Computed values

| formula | system | theory | highest occupied state of the slab's upper half relative to the vacuum level [eV] | conduction band minimum of the slab's upper half relative to vacuum [eV] |
|---|---|---|---|---|
| HF/fluorinated Y$_2$O$_3$(111) (bixbyite, 0.5 HF per nm² adsorbed on a surface with 3.1 bridging F per nm²) | 1.94 nm² cell | r2SCAN+rVV10 | -5.83 | -1.59 |